We ran r²SCAN+rVV10 on the reaction Zn-O + H2 → Zn-H + H-O of one molecule with one Zn-O bond in amorphous InGaZnO4 network (representative site with a 2.05 Å Zn–O bond, target Zn bound to 5 O, leaving O bound to 2 In and 2 Zn inclined at 94°, 101° and 118° to the bond, post-reaction) (remark: a learned potential made the glass; other bonds change too; reducing the cations instead may be far more favourable) and found that its distance between the attacked Zn and the leaving O is 2.87 Å, its Zn(attacked)–H(attacking, from the molecule) distance is 1.67 Å, its H–H separation between the attacking and transferring atoms of the molecule is 3.29 Å and its distance between the leaving O and the transferred H is 1.04 Å.